Computed values

1. the reaction NO* → N* + O* on Ir(211): r2SCAN+rVV10//rev-vdW-DF2 (remark: not checked against measurements) reaction energy at infinite separation of the adsorbed species -1.44 eV